First-principles data

According to RPBE at r2SCAN's lattice, Se_{Si}-O_{i} in diamond cubic Si (charge 0, Cs symmetry, local vibrational mode: the 2nd highest of 2, mostly of atoms other than the defect's O) has a harmonic mode frequency ω (64-site supercell, Brillouin zone sampled at one point) of 619 cm^-1.